formula  symmetry  case  method  remark  result
bare NiAl(110)  -  ordered monolayer of the amine C10H6F17N (R-NH2 → RNH2*, R = 1H,1H,2H,2H-perfluorodecyl)  rev-vdW-DF2  this kind of calculation missed its lab check  packing density with the lowest energy per molecule (out of 2.47, 2.89 and 3.46) 2.47 molecules/nm²
amorphous In-Ga oxide (In:Ga = 3:1)  -  O atom (bonded to 1 In and 2 Ga at 1.87 to 2.09 Å), defect-free, quenched sample 6  r2SCAN with semicore states  such values missed their lab check; a learned potential made the glass  quadrupole coupling C_Q of ¹⁷O 5.56 MHz
near-interface Si vacancy at SiO₂ on Si(001) (model 3)  -  0.5 Å into the Si from interface 1, at a site bonded to 4 Si  DFT-HSE06  one site in one model; one charge is only metastable; includes a wider rearrangement of the stack; this method missed its lab check; includes rebonding  vertical level above valence band of Si (charge -1 to 0) 1.07 eV; relaxation energy after the vertical transition (charge -1 to 0) 0.83 eV; mass-weighted displacement ΔQ between the charge states (0/-1) 11.0 amu^½ Å
PH3 adsorbed on bare Nb(110)  -  coverage 0.81 per nm², reacted: split into P (on Nb) and 3 × H (on Nb), 3 P-H bonds opened  vdW-DF2  the same calculation in r2SCAN+rVV10 missed its lab check; other products may be lower  reactive adsorption energy from the gas (negative if exothermic) -3.48 eV
hexagonal niobium diboride  P6/mmm  vacancy-assisted Y migration, on Nb's site, paired with a vacancy of Nb  DFT-r2SCAN  not checked against measurements; the ideal crystal is unstable in this method  solute-vacancy binding energy (positive if they attract) 0.04 eV
the aqueous cleavage of the Si-C bond of Si(OH)2-CH2 in the ring Si(OH)2CH2(SiH2CH2)2 (a cluster model of SiC or SiCO) by HF2⁻  -  3 further explicit waters, etchant at 1 mol/L, associative path  r2SCAN-D4/SMD//B3LYP-D4  this method missed its lab check; the change with temperature is unreliable  log10 of the Eyring rate per bond in s⁻¹ (80 °C, 1 mol/L of etchant) -9.6
SiH₃ adsorbed on Ru/Si-terminated CsCl-type RuSi(110) precovered with 12.3 F per nm²  -  0.97 nm² cell  r2SCAN+rVV10//rev-vdW-DF2  the same calculation in rev-vdW-DF2 missed its lab check on clean surfaces; the surface itself rearranges; the layer rearranges into a lower form than its reference; may include a further rebuilding of the surface  formation energy (against SiH4(g) and H2(g)) -0.75 eV; change in adsorption energy from the clean surface (positive if weaker) 0.71 eV
Si vacancy with added 2 H near the interface of HfO2/SiO2 on Si(001)  -  3.0 Å into the Si from interface 1, the upper (001) face of Si against SiO2  DFT-r2SCAN  one site in one model; one charge is only metastable; the same calculation in HSE06 missed its lab check  transition level above valence band of Si (+1/0) -0.19 eV; transition level above valence band of Si (-1/-2) 1.01 eV
SH/H-terminated Ge(100)-(2×1) (one of each per dimer, all SH on the same side of the dimer row)  -  band of the bend of SH bonded to Ge (2 modes per cell) at the reacting site after the step S-H* + Hf(NMe2)4 → S-Hf(NMe2)3* + HNMe2, 1.3 nm² cell  DFT-PBEsol  not checked against measurements; the product may have lower forms  infrared intensity (per cell, field normal to the surface) 0.1 km/mol
zinc monoxide  -  complex of a Li interstitial and N at the O position, charge +1, spin 1/2, about Cs symmetry, nucleus: Zn with 3 O at 1.93 to 1.94 Å and 1 N at 2.18 Å, 2.18 Å from the atom with the most spin  DFT-HSE06  the isotropic part lacks core polarization  isotropic ⁶⁷Zn hyperfine coupling a -13.4 MHz; axial ⁶⁷Zn hyperfine coupling b (A∥ = a + 2b) 9.08 MHz
gas-phase dissociation TeCl(NHtBu) → Te(NHtBu) + Cl  -  -  CCSD(T)//ωB97X-D3(BJ)  not checked against measurements  bond dissociation energy at 0 K 2.75 eV
(011̄2) FeF₃ at the fivefold site  -  reaction Fe(acac)3* → Fe vacancy + Fe(acac)3(g) at a top Fe atom (originally bonded to 5 F), 1.33 nm² cell  ωB97M-V//r2SCAN+rVV10  not checked against measurements; a state may be metastable; another spin state is close in energy; crowded by its periodic images  desorption energy of the etch product 3.46 eV
missing nitrogen atom with 2 added hydrogen atoms near the GaN(0001)/Al₂O₃ interface  -  4.1 Å into the GaN from interface 1, the Ga face, (0001), of GaN against Al2O3  DFT-HSE06  one site in one model; not checked against measurements  binding energy (positive if bound) relative to 2 free H atoms (charge +3 before and after) 5.17 eV; binding energy (positive if bound) relative to 2 free H atoms (charge +2 before and after) 3.88 eV; binding energy (positive if bound) relative to 2 free H atoms (charge +1 before and after) 4.33 eV; binding energy (positive if bound) relative to 2 free H atoms (charge 0 before and after) 4.01 eV; binding energy (positive if bound) relative to 2 free H atoms (charge -1 before and after) 3.99 eV; binding energy (positive if bound) relative to 2 free H atoms (Fermi level at the VBM of GaN) 5.17 eV
monoclinic zirconium(IV) oxide  P2₁/c  baddeleyite structure, axes a < b < c, β = 99°, in tension along [001], other stresses relaxed  DFT-r2SCAN  -  volume change (at 8.1% tensile strain) 4.4 %
a-InGaZnO (In:Ga:Zn = 1:1:2)  -  O atom (neighbours Ga at 1.91 Å (which has 4 O), Ga at 1.98 Å (4 O), In at 2.19 Å (5 O), In at 2.26 Å (6 O); 2.0 Å from the defect) at an O vacancy (charge +2; the missing O was bonded to 1 In and 2 Ga; nearest metals Ga at 1.8 Å, In at 2.4 Å, Ga at 2.7 Å, Ga at 3.2 Å and In at 3.6 Å), 1 eV broadening, energy scale calibrated to ZnO's measured peak  r2SCAN with half a core hole  such values missed their lab check; a learned potential made the glass  onset of the O K-edge absorption (where the cross-section reaches 0.25 Mb) 532.69 eV; centroid of the O K-edge absorption (over 528 to 548 eV) 538.84 eV; peak energy of the O K-edge absorption (1st of 4 peaks) 534.4 eV; peak energy of the O K-edge absorption (2nd of 4 peaks) 538.2 eV; peak energy of the O K-edge absorption (3rd of 4 peaks) 541.4 eV; peak energy of the O K-edge absorption (4th of 4 peaks) 546.0 eV
selenium-doped R3m InGaZnO₄ with a dopant concentration of 1.4×10²¹ cm⁻³ (11.1% of the gallium sites)  -  crystal with Ga and Zn in separate layers, periodic array of neutral dopants, at the undoped r2SCAN lattice, site symmetry m, no spin-orbit coupling  LAK on r2SCAN geometries  not checked against measurements; another form is close in energy, and other methods may prefer it; one dopant per cell can't show mixed charge states  number of free carriers per dopant in the host's bands 0.00
magnesium-doped zinc blende BeO, 41.7 at.% on the cation sublattice  -  stress-free, one quasi-random Be28Mg20O48 cell  r2SCAN+rVV10  not checked against measurements  energy relative to the wurtzite phase 36.7 meV per formula unit
bare CoSi2(111), ending in a Si-Co-Si trilayer  -  ordered monolayer of the phosphonic acid C4H11O3P (R-PO(OH)2 → RPO3H* + ½ H2, R = butyl)  r2SCAN+rVV10 on rev-vdW-DF2 geometries  this kind of calculation missed its lab check; at one density or more, a packing that reacted further is lower, so the layer may not last; at one density or more, a proton has passed between the heads, so the equation gives their average form; at one density or more, includes a rearrangement of the surface  packing density with the lowest energy per molecule (out of 3.28 and 4.1) 3.28 molecules/nm²
aluminum-doped ZrO₂, monoclinic P21/c polymorph, 12.5% cation-site substitution, 3.12% of O sites vacant as compensation  -  clamped to the polar phase's (111) plane at +2% biaxial strain, in its own lowest orientation, one quasi-random Zr28Al4O62 cell  r2SCAN+rVV10  -  mean Bader charge of Al 2.59 e; mean Bader charge of Zr 2.67 e; mean Bader charge of O -1.37 e
amorphous In-Ga oxide (In:Ga = 1:1)  -  O atom (neighbours Ga at 2.01 Å (which has 5 O), In at 2.16 Å (5 O), In at 2.24 Å (4 O), In at 2.34 Å (6 O); 2.62 Å from the defect) at an O vacancy (charge +2; the missing O was bonded to 2 In and 1 Ga; nearest metals In at 2.3 Å, In at 2.4 Å, Ga at 3.3 Å, In at 3.4 Å and In at 3.6 Å), 1 eV broadening, energy scale calibrated to ZnO's measured peak  LAK with a full core hole on r2SCAN geometries  such values missed their lab check; a learned potential made the glass  onset of the O K-edge absorption (where the cross-section reaches 0.25 Mb) 531.73 eV; centroid of the O K-edge absorption (over 528 to 548 eV) 538.14 eV; peak energy of the O K-edge absorption (1st of 3 peaks) 532.9 eV; peak energy of the O K-edge absorption (2nd of 3 peaks) 539.2 eV; peak energy of the O K-edge absorption (3rd of 3 peaks) 547.2 eV
Al(C₂H₅)₂Cl* on Al/Ru-terminated RuAl(110)  -  -  rev-vdW-DF2  some starts fell apart, so it may be short-lived  C-C bond length within the adsorbate 1.53 Å; Al-Cl bond length within the adsorbate 2.25 Å
Si–H oxidation reaction between SiH₂(OH)-H and H₂O₂ in water  -  3 further explicit waters, etchant at 1 mol/L, multistep oxidation  DLPNO-CCSD(T)/CBS//B3LYP-D4 plus ωB97M-V/SMD solvation  this method missed its lab check; the change with temperature is unreliable  log10 of the Eyring rate per bond in s⁻¹ (80 °C, 1 mol/L of etchant) -6.3
reaction Ti(N(CH3)2)3(Cp)* + H* → Ti(N(CH3)2)2(Cp)* + HN(CH3)2* on N/Ti-terminated TiN(100)  -  -  rev-vdW-DF2  this method missed its lab check  activation barrier from the separately adsorbed reactants 1.43 eV
SiH₂Cl–Cl bond-breaking step SiH₂Cl₂* → SiH₂Cl* + Cl* on Si-terminated NbSi₂(101̄2) with 7.8 CH₃O nm⁻² preadsorbed  -  1.53 nm² cell  RPBE//rev-vdW-DF2  not checked against measurements; the surface itself rearranges; an adsorbed state may be short-lived; it may split as it lands; the layer rearranges into a higher form than its reference, and a lower one may exist  reaction energy (each species adsorbed separately) 1.71 eV
bare hexagonal La2O3(0001)  -  F atom (in ClF; bonded to Cl) of reacted ClF3 (split into ClF (on La) and 2 × F (on La)), coverage 0.83 per nm²  r2SCAN ΔSCF on r2SCAN+rVV10 geometries  not checked against measurements; other products may be lower  initial-state part of the F 1s shift (relative to F bonded to Cl in gaseous ClF3, a mean over 3 such atoms) -0.99 eV
Ta4N3  I4/mmm  H trapped at a vacancy of N, the lowest of the inequivalent N sites, H next to 6 Ta  DFT-r2SCAN  -  vibrational energy ħω of H in the fixed host (lowest of three modes) 96 meV; vibrational energy ħω of H in the fixed host (middle of three modes) 96 meV; vibrational energy ħω of H in the fixed host (highest of three modes) 154 meV
gaseous W(CO)4(thf)⁻  -  doublet, anion of: tetracarbonyl(tetrahydrofuran)tungsten  ωB97X-D3(BJ)  -  Hirshfeld charge on the W atom -0.03 e; least positive Hirshfeld charge on one carbonyl ligand -0.31 e; most positive Hirshfeld charge on one carbonyl ligand -0.26 e; Hirshfeld charge on the tetrahydrofuran ligand 0.15 e; Hirshfeld spin population on the W atom 0.39; lowest Hirshfeld spin population on one carbonyl ligand -0.04
β-Si₃N₄(0001) with 6.0 NH₂/nm² and 6.0 NH/nm²  -  band of the antisymmetric N-H stretch of weakly hydrogen-bonded NH2 bonded to Si (7 modes per cell) at the reacting site before the step N-H* + HfI4 → N-HfI3* + HI, 1.5 nm² cell  DFT-PBEsol  not checked against measurements; rough, from few k-points  infrared intensity (per cell, summed over both in-plane directions) 250 km/mol
interstitial O atom in the vicinity of the a-Al₂O₃/a-InGa₃Zn₂O₈ interface  -  0.2 Å into the amorphous InGa3Zn2O8 from interface 1, bonded to 1 O at charge +2, bonded to 2 Ga + 2 Zn at charge -2  DFT-HSE06  one site in one model; shallow levels aren't counted; includes a wider rearrangement of the stack; the defect moves or rebonds away from this site; its depth differs with its charge  stable charge with the Fermi level at the VBM of amorphous InGa3Zn2O8 2 e; stable charge with the Fermi level at the CBM of amorphous InGa3Zn2O8 -2 e
interstitial H in a stack of amorphous ZrO2 between TiN(001) electrodes with 5.2 more O per nm²  -  2.7 Å inside the electrode from interface 1, 8.6×10¹³ per cm²  DFT-HSE06  one site in one model  Bader charge of the H atom 0.16 e
CO adsorption on fluorinated bixbyite In₂O₃(111), F coverage 10.1 nm⁻²  -  coverage 0.56 per nm², intact  r2SCAN+rVV10  one of several forms of this termination  net Bader charge on the adsorbate 0.08 e; vacuum level shift on adsorption -0.20 eV
Al(N(CH3)2)(EtCp) adsorbed on Al-terminated Ni2Al3(10-11)  -  -  RPBE//rev-vdW-DF2  the same calculation in rev-vdW-DF2 missed its lab check  formation energy (against Al(s), CH4(g), NH3(g) and H2(g)) 9.42 eV